Calculated properties

[r²SCAN] X2-Lu2SiO5 (C2/c): percent change of axes for 1 percent of volume (a) = 0.14, percent change of axes for 1 percent of volume (b) = 0.38, percent change of axes for 1 percent of volume (c) = 0.42
[r²SCAN+U] monoclinic ferric arsenate, 600 K: median free path (heat carriers) = 12 nm, median speed (heat carriers) = 2.8 km/s, median lifetime (heat carriers) = 3.6 ps
[r²SCAN] LiNdGeO4 (#60): electronic permittivity = 3.69, ionic permittivity = 9.78, refractive index = 1.92, birefringence = 0.012, reflectance below the gap = 0.099, electronic polarisability = 9.31 Å³ per formula unit
[r²SCAN + spin-orbit coupling] HgGeS (#59) (remark: The undoped crystal's own electrons and holes change the coefficient by 10 μV/K or more up to 10²⁰ per cm³ at 300 K, up to 10²⁰ at 600 K and up to 10²⁰ at 900 K, and the second set's often at heavier doping and lower temperature too. Those values, of which some even have their sign reversed, hang on the overlap, and on giving electrons and holes the same relaxation time. r2SCAN can close a real gap. HSE06 gives these bands no gap): undoped Seebeck coefficient with scattering by density of states (300 K) = -19 μV/K, undoped Seebeck coefficient with scattering by density of states (600 K) = -20 μV/K, undoped Seebeck coefficient with scattering by density of states (900 K) = -12 μV/K
[r²SCAN] CoRu7 (P-6m2): rms displacement at 298 K (Co, c) = 0.058 Å, rms displacement at 298 K (Co, perpendicular to c) = 0.061 Å, rms displacement at 298 K (Ru, c) = 0.052 Å, rms displacement at 298 K (Ru, perpendicular to c) = 0.050 Å
[r²SCAN] Ni2Ga3 (P-3m1): superconducting temperature at other mu star (0.10) = 0.00 K, superconducting temperature at other mu star (0.16) = 0.00 K
[r²SCAN] Li2BaMg2Si2 (#166), inner-shell 2p electrons of Si atoms, reference: silicon, in space group 227: binding energy from the Fermi level = 97.90 eV, binding energy shift = -0.89 eV, initial state part of the shift = -0.66 eV, screening part of the shift = -0.23 eV
[r²SCAN+U] CoFeAlO4 (#91): mean on site force constant (Co) = 199 N/m, mean on site force constant (Fe) = 265 N/m, mean on site force constant (Al) = 302 N/m, mean on site force constant (O) = 235 N/m
[r²SCAN] strontium thiogallate (#70), 300 K: median free path (heat carriers) = 74 nm, median speed (heat carriers) = 2.5 km/s, median lifetime (heat carriers) = 24 ps
[r²SCAN] Sc3O2F5 (#62), 300 K: median free path (heat carriers) = 14 nm, median speed (heat carriers) = 3.7 km/s, median lifetime (heat carriers) = 3.3 ps
[r²SCAN] LaCuHf2N4 (#63): mean phonon frequency (La) = 138 cm-1, mean phonon frequency (Cu) = 195 cm-1, mean phonon frequency (Hf) = 138 cm-1, mean phonon frequency (N) = 469 cm-1
[r²SCAN] ZnMnCr4Se8 (#216): nearest neighbours (Zn–Se) = 2.47 Å, nearest neighbours (Mn–Se) = 2.49 Å, nearest neighbours (Cr–Se) = 2.54 Å